DFT results

When one NH3 molecule in amorphous SiO2 (at one cell's lowest site, centred 2.48 Å from the nearest atom of the undisturbed glass, closest contact N to Si 2.02 Å, at rest) is calculated with r²SCAN+rVV10 (remark: a learned potential made the glass), the q<sub>Bader</sub>(molecule) is 0.08 e, the max. bond length (molecule) is 1.023 Å, the maximum atomic displacement of the glass is 0.43 Å and the strain energy stored in the glass is 1.10 eV. When one CH4 molecule in organosilicate glass (SiCOH) with two methyl groups to three Si (modelled as Si27C18O45H54) (at one cell's bottleneck, centred 1.69 Å from the nearest atom of the undisturbed glass, closest contact H to H 2.03 Å, at the transition state) is calculated with r²SCAN+rVV10 (remark: the glass is a bond-switching model), the q<sub>Bader</sub>(molecule) is 0.00 e, the max. bond length (molecule) is 1.092 Å, the maximum atomic displacement of the glass is 1.22 Å and the strain energy stored in the glass is 0.58 eV.